First-principles data

| compound | symmetry | system | method | result |
|---|---|---|---|---|
| In2SiS3 | P-1 | - | r2SCAN+rVV10 and r2SCAN | conduction-band Fröhlich electron–phonon coupling constant 1.73; polaron binding energy E_pol (electron) 33 meV; electron effective mass including polaronic renormalisation 0.65 mₑ; Frohlich coupling strength for holes 1.77; E_bind of the hole polaron 34 meV; polaron effective mass mp* (holes) 0.74 mₑ |
| CaMg3(CO3)4 | R32 | electrons in the conduction band | HSE06 + spin-orbit coupling | Seebeck coefficient (1e+18 cm⁻³ doping, 900 K) -751 μV K⁻¹; Seebeck coefficient (1e+19 cm⁻³ doping, 900 K) -553 μV K⁻¹; Seebeck coefficient (1e+20 cm⁻³ doping, 900 K) -356 μV K⁻¹; Seebeck coefficient (1e+21 cm⁻³ doping, 900 K) -173 μV K⁻¹ |